First-principles data

hybrid DFT (HSE06) gives an O vacancy with added 2 F near the interface of Al-doped HfO2/SiO2 on Si(001) (0.5 Å into the amorphous SiO2 from interface 2, the first interface of SiO2 with HfO2) (remark: one site in one model; not checked against measurements) a binding energy (positive if bound) relative to 2 separate atoms of interstitial F 1.5 Å into the amorphous SiO2 (Fermi level at the VBM of Si) of 2.96 eV, a binding energy (positive if bound) relative to 2 separate atoms of interstitial F 1.5 Å into the amorphous SiO2 (Fermi level at mid-gap of Si) of 1.83 eV and a binding energy (positive if bound) relative to 2 separate atoms of interstitial F 1.5 Å into the amorphous SiO2 (Fermi level at the CBM of Si) of 0.71 eV.